First-principles data

an S vacancy plus Cl close to the interface between amorphous Al<sub>2</sub>O<sub>3</sub> and a MoS<sub>2</sub> monolayer (at a depth of 1.5 Å in single-layer MoS<sub>2</sub> from interface 1) was studied in r²SCAN+rVV10 (remark: one site in one model; one charge is only metastable; a broken-symmetry spin state; the same calculation in HSE06 missed its lab check), where its transition level above valence band of monolayer MoS2 (-1/-2) equals 2.06 eV.